A15 Nb3Sb, uniaxial ε_[001] = +1.6%, ε⊥ = 0
functional: PET-OMat-S (machine-learned potential)
energy relative to the unstrained cell: 3.194 meV/atom
uniaxial stress, positive in tension: 3.343 GPa

SnSi3 (P-4m2), +3.6% shear strain between [100] and [001]
functional: DFT-PBEsol
energy relative to the unstrained cell: 5.299 meV/atom
shear stress: 2.027 GPa